Simulation summary

Within B2GP-PLYP-D3(BJ)//ωB97X-D3(BJ), the gas-phase dissociative ionization e⁻ + SiCl2(OH) → SiCl(OH) + Cl⁺ + 2 e⁻ (remark: not checked against measurements) is found to have a 0 K thermochemical threshold energy of 15.59 eV.
Within r2SCAN on r2SCAN+rVV10 geometries, a C atom (bonded to 3 H and O; one of 4 alike) of gaseous tetramethoxotin (Sn(OMe)4) (gas phase, single molecule) is found to have a ground-state Bader charge of C of 0.47 e and a final-state Bader charge of C, including the core-hole charge of -0.57 e.
Within GGA-PBEsol, the Σ83 (992)[1-10] symmetric tilt grain boundary in bcc Mo (remark: not checked against measurements) is found to have a work of separation of the interface of 4.79 J m-2.
gaseous CH3NHCH2CH2N(CH3)CH3 (10 Pa in N2 carrier gas at 100 Pa) was studied in unimolecular rate theory on CCSD(T)//PBE0-D3(BJ) (remark: the same calculation in ωB97M-V missed its lab check on main-group rates), where its log10 of the upper-bound overall first-order rate of one-step unimolecular decomposition in s⁻¹ at 100 °C equals -22.1, its log10 of the upper-bound overall first-order rate of one-step unimolecular decomposition in s⁻¹ at 200 °C equals -13.0, its log10 of the upper-bound overall first-order rate of one-step unimolecular decomposition in s⁻¹ at 300 °C equals -7.1, its log10 of the upper-bound overall first-order rate of one-step unimolecular decomposition in s⁻¹ at 400 °C equals -2.9 and its lower-limit temperature for total one-step unimolecular decomposition at 0.01 s⁻¹ equals 425 °C.